Simulation summary

SiOS (C2) was studied in DFT-HSE06, where its calculated smallest valence-to-conduction band separation at the same k-point equals 5.58 eV.

Within r²SCANh, ZnGeN2 (P-4m2) is found to have a calculated smallest valence-to-conduction band separation at the same k-point of 2.35 eV, a calculated band gap in the presence of spin-orbit coupling of 2.34 eV, a density of 6.16 g/cm³ and an E_compound − E_competing phases of 53 meV per atom. In experiments on ZnGeN2 (Pna21), the band gap is 3.4 eV (direct) and the band gap is 3.4 eV (photoluminescence).

Pb3O4 (P4_2/mbc) was studied in DFT-HSE06, where its calculated smallest valence-to-conduction band separation at the same k-point equals 2.15 eV.

Li2ZnF4 (Fd-3m) was studied in DFT-PBEsol, where its calculated smallest valence-to-conduction band separation at the same k-point equals 5.03 eV.